{"compound": "bare Ir(111)", "system": "Si atom (in a molecule with no bond to the surface; bonded to 3 Cl and Si; one of 2 alike) of intact adsorbed Si2Cl6, coverage 0.98 per nm²", "method": "r2SCAN ΔSCF on r2SCAN+rVV10 geometries", "remark": "not checked against measurements; at best metastable, as a reacted form is lower", "ΔBE_initial(Si 2p3/2) vs Si bonded to 3 Cl and Si in gas-phase Si2Cl6 (adsorbate-free surface WF added) [eV]": 0.57}